{"compound": "MgZn3Te4", "space_group": "No. 156", "system": "(11-20)-oriented surface, 8.7 Å thick layer", "method": "r2SCAN+rVV10", "CBM depth below vacuum [eV]": 3.15}
{"compound": "WMo2Se2Te4", "space_group": "No. 187", "system": "Mo(W)×, supercell of 36 atoms", "method": "hybrid DFT (HSE06)", "computed maximum bandgap in the neighbourhood of the Fermi energy [eV]": 0.772, "computed gap between the highest occupied and lowest unoccupied levels [eV]": 0.772}
{"compound": "NbV2Mo", "space_group": "No. 123", "system": "v(Mo)×, supercell of 32 atoms", "method": "DFT (PBEsol)", "near-Fermi-level density of states (DOS, window half-width ≈ 0.4 eV) [states/eV per atom]": 1.258}
{"compound": "La2RhAs2", "space_group": "No. 194", "method": "hybrid DFT (HSE06)", "computed bandgap energy [eV]": 0.00}